We ran transition-state theory with Eckart tunneling on CCSD(T)//ωB97X-D3(BJ) on gas-phase ligand exchange between Ta(CH3)3Cl2 and GeH4 to form TaH(CH3)3Cl and GeH3Cl (remark: not checked against measurements; its basis overbinds saddles with such heavy atoms, so the barrier is probably too low) and found that its log10 k_HPL at 100 °C (k in cm³/molecule/s) is -32.4, its log10 k_HPL at 200 °C (k in cm³/molecule/s) is -28.3, its log10 k_HPL at 300 °C (k in cm³/molecule/s) is -25.7 and its log10 k_HPL at 400 °C (k in cm³/molecule/s) is -23.8. When the gas-phase reaction HfCp2Cl2 + cyclo[OSiH2OSiH2OSiH2] → Hf(OSiH2OSiH2OSiH2(cyclo[CHCHCHCHCH]))CpCl2 (second reactant: a molecular model of a siloxane ring of three Si; surface modeled: silica) is calculated with transition-state theory with Eckart tunneling on ωB97M-V//ωB97X-D3(BJ) (remark: not checked against measurements; another of the model's groups binds in the highest saddle, which may lie too low), the log10 k_HPL at 100 °C (k in cm³/molecule/s) is -37.8, the log10 k_HPL at 200 °C (k in cm³/molecule/s) is -33.2, the log10 k_HPL at 300 °C (k in cm³/molecule/s) is -30.2 and the log10 k_HPL at 400 °C (k in cm³/molecule/s) is -28.0. We ran transition-state theory with Eckart tunneling on PW6B95-D3(BJ)//ωB97X-D3(BJ) on the protonolysis reaction Ti(OH)2Cl2(g) + H2O(g) → Ti(OH)3Cl(g) + HCl(g) (remark: the same calculation in ωB97M-V missed its lab check on rates) and found that its log10 k_HPL at 100 °C (k in cm³/molecule/s) is -18.0, its log10 k_HPL at 200 °C (k in cm³/molecule/s) is -17.1, its log10 k_HPL at 300 °C (k in cm³/molecule/s) is -16.4 and its log10 k_HPL at 400 °C (k in cm³/molecule/s) is -15.9. We ran transition-state theory with Eckart tunneling on PW6B95-D3(BJ)//ωB97X-D3(BJ) on the gas-phase protolysis PtH(MeCp)(CH3)2 + H2 → PtH2(MeCp)(CH3) + CH4 (remark: the same calculation in ωB97M-V missed its lab check on rates; part of the path wasn't followed, so the barrier may be higher) and found that its log10 k_HPL at 100 °C (k in cm³/molecule/s) is -38.5, its log10 k_HPL at 200 °C (k in cm³/molecule/s) is -32.9, its log10 k_HPL at 300 °C (k in cm³/molecule/s) is -29.2 and its log10 k_HPL at 400 °C (k in cm³/molecule/s) is -26.6.